Simulation summary

B on the C site (B_C) in KC [I4_1/acd] (1-in-16 replacement) was studied in PET-OMat-S (machine-learned potential), where its substitutional energy equals 2.14 eV.

Within DFT (LDA), I on the Se site (I_Se) in AgCu8Se6 [R-3] (1-in-12 replacement) (remark: doubtful: it includes the strain energy of another functional's geometry) is found to have a substitutional energy of -0.39 eV.

Within r²SCAN+D3(BJ), Zn on the Ga site (Zn_Ga) (site 1 of 3) in GaAlAsSb [Cm] (1-in-9 replacement) (remark: doubtful) is found to have a substitutional energy of 0.50 eV.

Sb substituting for Mg in MgCoF5 [C2/c] (1 in 8) was studied in vdW-DF2 (remark: not the ground state; doubtful: it includes the strain energy of another functional's geometry), where its substitutional energy equals 3.26 eV.

Si on the P site (Si_P) in Ag2CuPSe4 [I-4] (1-in-5 replacement) was studied in DFT-PBEsol, where its substitutional energy equals -1.01 eV.

Within DFT-HSE06, Al substituting for Hg in BeHg3Te4 [P-43m] (1 in 12) (remark: doubtful: it includes the strain energy of another functional's geometry) is found to have a substitutional energy of 0.34 eV.

In on the Si site (In_Si) in Cd4SiSe6 [Cc] (1-in-4 replacement) was studied in r²SCAN+D4 (remark: doubtful: it includes the strain energy of another functional's geometry), where its substitutional energy equals 1.57 eV.

Within DFT-PBEsol, Br on the F site (Br_F) (6-fold site) in CsNa2F3 [Immm] (1-in-15 replacement) is found to have a substitutional energy of 2.43 eV.

Within HSE06+D3(BJ), Bi on the Se site (Bi_Se) (next to 3 Zr) in ZrPtSe2Te2 [P3m1] (1-in-8 replacement) is found to have a substitutional energy of 2.18 eV.

Within SevenNet-l3i5 (machine-learned potential), Cd on the Na site (Cd_Na) in Na2Ti6O13 [C2/m] (1-in-4 replacement) is found to have a substitutional energy of 2.57 eV.

Vanadium on the Ta site in TaZn2Al5 [C2/m] (1-in-4 replacement) was studied in DFT-r2SCAN, where its substitutional energy equals 0.17 eV.

Vanadium on the Al site (next to 9 Al and 3 Mn) in gamma2-Mn5Al8 [R3m] (1-in-16 replacement) was studied in r²SCAN+rVV10 (remark: doubtful), where its substitutional energy equals -1.22 eV.

Within DFT-r2SCAN, Bi substituting for Ta in TaPd [P4/nmm] (1 in 16) is found to have a substitutional energy of 1.43 eV.

Pb on the Sr site (Pb_Sr) (12-fold site) in n = 2 Ruddlesden–Popper Sr3Ti2O7 (1-in-12 replacement) was studied in N12 (remark: doubtful: it includes the strain energy of another functional's geometry), where its substitutional energy equals 4.12 eV.

Within DFT-HSE06, Fe on the Pt site (Fe_Pt) in ScHfPt [Pnma] (1-in-8 replacement) is found to have a substitutional energy of 4.34 eV.

Ga on the Sn site (Ga_Sn) (next to 2 S and 4 Se) in HfSnSSe3 [P2/m] (1-in-4 replacement) was studied in PET-OMat-S+D3(BJ) (machine-learned potential), where its substitutional energy equals 0.37 eV.

Within DFT-PBEsol, Si on the vanadium site (Si_V) in D022 VPt3 (1-in-8 replacement) is found to have a substitutional energy of 0.75 eV.

A substitutional Sb impurity (Sb_Co) in fcc Co (1-in-27 replacement) was studied in DFT-PBEsol, where its substitutional energy equals 0.37 eV.

Pb substituting for Mg in MgLaNi2As2 [C2/m] (1 in 4) was studied in PET-OMat-S (machine-learned potential), where its substitutional energy equals 2.35 eV.

Within DFT-HSE06, Se on the S site (Se_S) in LaCu3S3 [R-3] (1-in-12 replacement) is found to have a substitutional energy of 0.23 eV.

Within SOGGA, Ge on the As site (Ge_As) (4-fold site) in Ba3PAs [Cmmm] (1-in-6 replacement) (remark: doubtful: it includes the strain energy of another functional's geometry) is found to have a substitutional energy of 1.68 eV.

Within DFT-r2SCAN, Bi substituting for Sb in Sr3BSbO3 [P63/mmc] (1 in 6) is found to have a substitutional energy of 0.40 eV.

Ge on the Sb site (Ge_Sb) in Hf4AlC2Sb [P-6m2] (1-in-4 replacement) was studied in SOGGA, where its substitutional energy equals -0.34 eV.

Within AM05, In on the Ga site (In_Ga) (site 1 of 3) in La2Au3ZnGa4 [P-4m2] (1-in-16 replacement) (remark: doubtful: it includes the strain energy of another functional's geometry) is found to have a substitutional energy of 0.38 eV.